Simulation summary

Crystal & Space group & Theory & Result \\
\hline
Y$_4$PSeS$_2$ & P2/m, No. 10 & r2SCAN & imaginary part of the interband dielectric function at 3 eV 2.6; imaginary part of the interband dielectric function at 5 eV 5.7 \\
SrAu$_3$ & Pnma, No. 62 & r2SCAN & imaginary part of the interband dielectric function at 0.5 eV 73; imaginary part of the interband dielectric function at 0.75 eV 35; imaginary part of the interband dielectric function at 1 eV 22; imaginary part of the interband dielectric function at 1.25 eV 16; imaginary part of the interband dielectric function at 1.5 eV 15; imaginary part of the interband dielectric function at 2 eV 11 \\
CaAu3Ge2 & C2/m & r2SCAN & imaginary part of the interband dielectric function at 3 eV 11; imaginary part of the interband dielectric function at 5 eV 6.3 \\
LaAu11Zn & C2/m & r2SCAN & imaginary part of the interband dielectric function at 0.5 eV 106; imaginary part of the interband dielectric function at 0.75 eV 61; imaginary part of the interband dielectric function at 1 eV 49; imaginary part of the interband dielectric function at 1.25 eV 34; imaginary part of the interband dielectric function at 1.5 eV 23; imaginary part of the interband dielectric function at 2 eV 15 \\
Pt$_2$CuGe$_4$ & R$\bar{3}$m, No. 166 & r2SCAN & imaginary part of the interband dielectric function at 3 eV 14; imaginary part of the interband dielectric function at 5 eV 7.1 \\
Zr3N & Cmme & r2SCAN & imaginary part of the interband dielectric function at 0.5 eV 72; imaginary part of the interband dielectric function at 0.75 eV 50; imaginary part of the interband dielectric function at 1 eV 41; imaginary part of the interband dielectric function at 1.25 eV 31; imaginary part of the interband dielectric function at 1.5 eV 29; imaginary part of the interband dielectric function at 2 eV 21 \\
NaPdPb & Fmmm, No. 69 & r2SCAN & imaginary part of the interband dielectric function at 3 eV 9.2; imaginary part of the interband dielectric function at 5 eV 4.7 \\
La$_3$Mg$_4$In$_4$ & Immm, No. 71 & r2SCAN & imaginary part of the interband dielectric function at 3 eV 9.0; imaginary part of the interband dielectric function at 5 eV 4.7 \\
DyCo2B2 & I4/mmm & r2SCAN & imaginary part of the interband dielectric function at 0.5 eV 19; imaginary part of the interband dielectric function at 0.75 eV 20; imaginary part of the interband dielectric function at 1 eV 31; imaginary part of the interband dielectric function at 1.25 eV 25; imaginary part of the interband dielectric function at 1.5 eV 17; imaginary part of the interband dielectric function at 2 eV 17 \\
La2Ir3CuAs4 & P-4m2 & r2SCAN & imaginary part of the interband dielectric function at 3 eV 12; imaginary part of the interband dielectric function at 5 eV 9.2 \\
Sc$_4$Ru$_2$CuSn & R$\bar{3}$m, No. 166 & r2SCAN & imaginary part of the interband dielectric function at 3 eV 13; imaginary part of the interband dielectric function at 5 eV 9.7 \\
BaPd$_6$In$_4$ & P$\bar{6}$m2, No. 187 & r2SCAN & imaginary part of the interband dielectric function at 3 eV 9.1; imaginary part of the interband dielectric function at 5 eV 5.0 \\
Zr$_2$AlSi & Pmmn, No. 59 & r2SCAN & imaginary part of the interband dielectric function at 3 eV 13; imaginary part of the interband dielectric function at 5 eV 9.1 \\
LuRu$_3$B$_2$ & P6/mmm, No. 191 & r2SCAN & imaginary part of the interband dielectric function at 3 eV 15; imaginary part of the interband dielectric function at 5 eV 8.6 \\
YCd$_2$ & P6/mmm, No. 191 & r2SCAN & imaginary part of the interband dielectric function at 0.5 eV 21; imaginary part of the interband dielectric function at 0.75 eV 17; imaginary part of the interband dielectric function at 1 eV 20; imaginary part of the interband dielectric function at 1.25 eV 22; imaginary part of the interband dielectric function at 1.5 eV 19; imaginary part of the interband dielectric function at 2 eV 10 \\
Hf$_2$Pd$_3$Cu & P4mm, No. 99 & r2SCAN & imaginary part of the interband dielectric function at 3 eV 13; imaginary part of the interband dielectric function at 5 eV 13 \\
Y$_5$Pd$_2$Te$_2$ & Cmce, No. 64 & r2SCAN+rVV10 & imaginary part of the interband dielectric function at 3 eV 8.4; imaginary part of the interband dielectric function at 5 eV 8.2 \\
CuAuZnAl & F-43m & r2SCAN & imaginary part of the interband dielectric function at 3 eV 14; imaginary part of the interband dielectric function at 5 eV 4.7 \\
ScHfRu$_2$ & Fm$\bar{3}$m, No. 225 & r2SCAN & imaginary part of the interband dielectric function at 0.5 eV 29; imaginary part of the interband dielectric function at 0.75 eV 16; imaginary part of the interband dielectric function at 1 eV 5.6; imaginary part of the interband dielectric function at 1.25 eV 5.1; imaginary part of the interband dielectric function at 1.5 eV 14; imaginary part of the interband dielectric function at 2 eV 18 \\
Ca$_2$Au$_3$ZnAl$_4$ & P$\bar{4}$m2, No. 115 & r2SCAN & imaginary part of the interband dielectric function at 0.5 eV 71; imaginary part of the interband dielectric function at 0.75 eV 47; imaginary part of the interband dielectric function at 1 eV 28; imaginary part of the interband dielectric function at 1.25 eV 20; imaginary part of the interband dielectric function at 1.5 eV 15; imaginary part of the interband dielectric function at 2 eV 13 \\
CaLa$_2$Au$_8$ & C2/m, No. 12 & r2SCAN & imaginary part of the interband dielectric function at 0.5 eV 69; imaginary part of the interband dielectric function at 0.75 eV 54; imaginary part of the interband dielectric function at 1 eV 46; imaginary part of the interband dielectric function at 1.25 eV 30; imaginary part of the interband dielectric function at 1.5 eV 27; imaginary part of the interband dielectric function at 2 eV 13 \\
Sc11Rh4Al9 & Cmmm & r2SCAN & imaginary part of the interband dielectric function at 3 eV 13; imaginary part of the interband dielectric function at 5 eV 9.2 \\
ScZn$_3$ & Pnma, No. 62 & r2SCAN & imaginary part of the interband dielectric function at 0.5 eV 60; imaginary part of the interband dielectric function at 0.75 eV 38; imaginary part of the interband dielectric function at 1 eV 34; imaginary part of the interband dielectric function at 1.25 eV 36; imaginary part of the interband dielectric function at 1.5 eV 29; imaginary part of the interband dielectric function at 2 eV 23 \\
Sc$_2$PdGe$_2$ & P4/mbm, No. 127 & r2SCAN & imaginary part of the interband dielectric function at 0.5 eV 42; imaginary part of the interband dielectric function at 0.75 eV 25; imaginary part of the interband dielectric function at 1 eV 23; imaginary part of the interband dielectric function at 1.25 eV 19; imaginary part of the interband dielectric function at 1.5 eV 21; imaginary part of the interband dielectric function at 2 eV 17 \\